| compound | space group | method | remark | energy relative to the composition-weighted average of Al4SiO8 and Ga4SiO8 in their C2/m forms [meV per atom] |
|---|---|---|---|---|
| Al2Ga2SiO8 | C2/m | N12 | doubtful: it includes the strain energy of another functional's geometry | -10.27 |
| AlGa3SiO8 | Cm | DFT-LDA | doubtful: it includes the strain energy of another functional's geometry | -6.108 |